DFT results

According to HSE06 ΔSCF on r²SCAN+rVV10 geometries, a surface Ga atom (bonded to 3 N, and to O of the adsorbate; level with the adsorbate-free surface's top heavy atom) beside intact adsorbed N2O on GaN(10-10) (clean surface) (at a coverage of 1.01/nm²) (remark: its lab check passed, but had no case like this; its calibration, in a metal, may not carry over) has a Ga 2p3/2 binding energy (referenced to the vacuum level of the adsorbate-free surface, calibrated to one measured line) of 1122.01 eV.